amorphous Al$_2$O$_3$ film surface with an areal OH density of 7.2/nm², reaction O-H* + MoO2(acac)2 → O-MoO2(acac)* + Hacac (MoO2(acac)2 = bis(acetylacetonato)dioxomolybdenum) at a full inhibitor layer of bis(dimethylamino)dimethylsilane (bound by SiMe2(NMe2)2 + H* → SiC4H12N* + C2H7N; 1.8 per nm²), cell footprint 1.11 nm², gas pressure set to 10 Pa; transition-state theory on optB88-vdW//r2SCAN+rVV10 (remark: not checked against measurements; one patch of a glass that a learned potential made; the slab has a lower form; with estimated vibrations); Arrhenius activation energy of desorption of the gaseous product (250 °C): 0.68 eV; log10 of the rate constant of desorption of the gaseous product in s⁻¹ (250 °C): 11.4
amorphous HfO$_2$ film surface with an areal OH density of 6.7/nm², reaction O-H* + Hf(OiPr)4 → O-Hf(OiPr)3* + iPrOH (Hf(OiPr)4 = tetraisopropoxohafnium) at a full inhibitor layer of bis(dimethylamino)dimethylsilane (bound by SiMe2(NMe2)2 + H* → SiC4H12N* + C2H7N; 1.7 per nm²), cell footprint 1.19 nm², gas pressure set to 10 Pa; transition-state theory on HSE06-D3(BJ)//r2SCAN+rVV10 (remark: not checked against measurements; a surface atom is drawn up, over an unknown barrier; one patch of a glass that a learned potential made; with estimated vibrations); Arrhenius activation energy of desorption of the gaseous product (250 °C): 0.54 eV; log10 of the rate constant of desorption of the gaseous product in s⁻¹ (250 °C): 12.1
TiN (100), bare, reaction [C4H9S]* + GaMe3 → Me* + [C4H9S]GaMe2 (GaMe3 = trimethylgallium) at a full inhibitor layer of butanethiol (bound by BuSH → C4H9S* + ½ H2; 5.6 per nm²), less one molecule per cell,, cell footprint 1.78 nm², gas pressure set to 10 Pa; transition-state theory on optB88-vdW//r2SCAN+rVV10 (remark: not checked against measurements; in the adsorbed product the ligand only bridges to the surface; the reference layer relaxed to a lower form; the separated products may be too high; with estimated vibrations); Arrhenius activation energy of desorption of the gaseous product (250 °C): 1.51 eV; log10 of the rate constant of desorption of the gaseous product in s⁻¹ (250 °C): 5.9
amorphous SiO2 with 4.1 OH per nm², carrying the product of O-H* + Ru(cymene)(chd) → O-Ru(cymene)(chd·H)*, reaction Ru(cymene)(chd·H)* + H2 → Ru(chd·H)(H2)* + cymene (with further changes of bonds), 1.45 nm² cell, gas at 10 Pa; transition-state theory on ωB97M-V//r2SCAN+rVV10 (remark: not checked against measurements; one patch of a glass that a learned potential made; other bonds change too; the precursor's own reaction is doubtful; the slab has a lower form; with estimated vibrations); Arrhenius activation energy of desorption of the gaseous product (250 °C): 0.89 eV; log10 of the rate constant of desorption of the gaseous product in s⁻¹ (250 °C): 9.0
amorphous Si3N4 with 4.3 NH2 and 4.3 NH per nm², reaction N-H* + Mn(EtCp)2 → N-Mn(EtCp)* + EtCpH (Mn(EtCp)2 = bis(ethylcyclopentadienyl)manganese), 1.16 nm² cell, gas at 10 Pa; transition-state theory on rev-vdW-DF2//r2SCAN+rVV10 (remark: not checked against measurements; includes a change of spin, on which the methods differ by about 1 eV; its edge-sharing tetrahedra may be unusually reactive; one patch of a glass that a learned potential made; the slab has a lower form); Arrhenius activation energy of desorption of the gaseous product (250 °C): 0.62 eV
GaN(0001), with OH on three in four of the top Ga atoms and H2O on the rest, reaction O-H* + HfCl4 → O-HfCl3* + HCl, 1.05 nm² cell, gas at 10 Pa; transition-state theory on optB88-vdW//r2SCAN+rVV10 (remark: not checked against measurements; other bonds change too; the polar slab has an unscreened field; the slab has a lower form); Arrhenius activation energy of desorption of the gaseous product (250 °C): 0.31 eV; log10 of the rate constant of desorption of the gaseous product in s⁻¹ (250 °C): 11.5
bare Ru(0001), reaction C4H10N* + H2 → BuNH2 + H* at a full inhibitor layer of butylamine (bound by BuNH2 → C4H10N* + ½ H2; 2.5 per nm²), 1.57 nm² cell, gas at 10 Pa; transition-state theory on r2SCAN+rVV10 (remark: this method missed its lab check on layers' densities and losses); Arrhenius activation energy of desorption of the gaseous product (250 °C): 1.41 eV; log10 of the prefactor of desorption of the gaseous product in s⁻¹ (250 °C): 18.2; log10 of the rate constant of desorption of the gaseous product in s⁻¹ (250 °C): 4.6
hydroxylated rutile SnO2(110), with 4.7 terminal OH and 4.7 bridging OH per nm², reaction O-H* + Ru(EtCp)2 → O-Ru(EtCp)* + EtCpH (Ru(EtCp)2 = bis(ethylcyclopentadienyl)ruthenium) at a full inhibitor layer of (dimethylamino)trimethylsilane (bound by SiMe3(NMe2) + H* → SiC3H9* + C2H7N; 2.3 per nm²), less one molecule per cell,, 1.29 nm² cell, gas at 10 Pa; transition-state theory on r2SCAN+rVV10 (remark: not checked against measurements; sensitive to the slab's thickness; with estimated vibrations); Arrhenius activation energy of desorption of the gaseous product (250 °C): 1.58 eV; log10 of the prefactor of desorption of the gaseous product in s⁻¹ (250 °C): 17.3; log10 of the rate constant of desorption of the gaseous product in s⁻¹ (250 °C): 2.1